Task: estimate the PET-OMat-S+D3(BJ) (machine-learned potential) result for Li2CdGeSe2Te2 (space group Fmm2) (+2% biaxial strain in the (010) plane).
Answer: strain energy Es 3.765 meV per atom and mean in-plane stress (negative in compression) 1.098 GPa